{"compound": "amorphous-phase SiO₂", "system": "reaction Si-O + H2S → Si-SH + H-O of one molecule with one Si-O bond, at the bond with the lowest transition state found", "method": "PBE0-D3(BJ) on r2SCAN+rVV10 geometries", "remark": "barely checked against measurements; a learned potential made the glass; probably about 0.2 eV too low, to judge by coupled cluster on molecules", "E_act with respect to the molecule's most favorable state next to the bond [eV]": 1.38}
{"compound": "clean strained Si(001)-(2×1), ε_∥ = −1.5%", "system": "reaction Pb (adatom) + Si (top layer) → Pb (top layer) + Si (adatom) (an adatom's exchange into the top layer), 2.29 nm² cell", "method": "HSE06-D3(BJ)//r2SCAN+rVV10", "remark": "not checked against measurements; a higher saddle may lie on the way; a structure isn't fully relaxed", "barrier height [eV]": 1.49, "E_a,rev [eV]": 1.08}
{"compound": "(0001)-oriented β-Si₃N₄ covered by NH₂ and NH species at respective areal densities of 6.0 and 6.0 per nm²", "system": "etch step (*N)2(*NH)ZrF + H2O(g) → (*N)2ZrF(OH)···*NH2 (H2O adding across the Zr-N back bond (to *NH); Zr in place of the reacting Si atom; the site also has a dative bond to *NH), 1.50 nm² cell", "method": "r2SCAN+rVV10", "remark": "this method missed its lab check on barriers", "energy barrier from the adsorbed reactants to the transition state [eV]": 0.44, "transition-state energy relative to the separated reactants [eV]": -0.37, "E_a,rev [eV]": 0.77}
{"compound": "clean Ge-terminated Si(001)-(2×1)", "system": "reaction Sn (second layer) + Ge (top layer) → Sn (top layer) + Ge (second layer) (direct exchange between the top two layers; the two bonded atoms swap places directly, with no adatom or vacancy to help), 2.36 nm² cell", "method": "RPBE//r2SCAN+rVV10", "remark": "not checked against measurements; a bare dimer is flat rather than buckled in some state", "barrier height [eV]": 0.96, "E_a,rev [eV]": 1.22, "overall activation energy, largest rise from any state to a later one [eV]": 1.08}